Calculated properties

crystal; symmetry; system; functional; ¹⁷O principal hyperfine coupling constant (smallest in magnitude) [MHz]; ¹⁷O principal hyperfine coupling constant (middle by magnitude) [MHz]; ¹⁷O principal hyperfine coupling constant (largest in magnitude) [MHz]; core-polarization contribution to the ¹⁷O isotropic hyperfine coupling constant [MHz]
monoclinic ZrO2; P21/c; C on O's site next to Sc on Zr's site, charge +1, spin 1, on the O site with 3 Zr at a mean 2.09 Å, about C1 symmetry, nucleus: O with 1 Sc at 2.19 Å and 3 Zr at 2.19 to 2.24 Å, 2.68 Å from the atom with the most spin; HSE06 hybrid DFT; -5.23; -6.08; -13.0; 1.97
monoclinic hafnium(IV) oxide; P21/c; Cu_i-Ca_Hf associate, charge 0, spin 1/2, about C1 symmetry, nucleus: O with 1 Cu at 1.90 Å, 2 Hf at 2.05 to 2.13 Å and 1 Ca at 2.32 Å, 1.9 Å from the atom with the most spin; HSE06 hybrid DFT; -18.8; -18.9; -66.5; 12.5